baddeleyite-type HfO2, defect pair of a N dopant on an O site and a Ca dopant on a Hf site / PBE0 (remark: the host may rearrange around Ca_Hf(0); the host may rearrange around N_O(+3)) / binding energy (positive if they attract) (Ca_Hf(0) + N_O(+3) → Ca_Hf–N_O(+3)) 2.47 eV